Calculated properties

At the DD-PBE0 on HSE06 geometries level, the Vac(Ga)–F(i) center in hexagonal GaN (charge +1, spin 3/2, about C3v symmetry, nucleus: Ga with 4 N at 1.94 to 1.95 Å, 3.46 Å from the atom with the most spin, mean of 3 alike) (remark: a state with opposed spins is lower; the ground state is unsure; the isotropic part lacks core polarization) shows an isotropic ⁶⁹Ga hyperfine coupling a of -2.46 MHz and an axial ⁶⁹Ga hyperfine coupling b (A∥ = a + 2b) of 0.22 MHz.